Within LDA, the (010) surface of α-TiO in C2/m (6.1 Å film) is found to have a surface energy of 1.6 J/m².
Within LDA, the (110) surface of rock-salt hafnium carbide in #225 (9.7 Å film) is found to have a work function of 3.8 eV. Measurements on HfC (Fm-3m) find a work function of 3.4 eV.